DFT results

Bi4SSeTe4 (Cm)
functional: SevenNet-0+D3(BJ) (machine-learned potential)
ΔHf: -0.30 eV/atom

MnFe2S4 (C2/m)
functional: PBEsol
remark: doubtful
mean Fe-site bond distance (CN = 6): 2.263 Å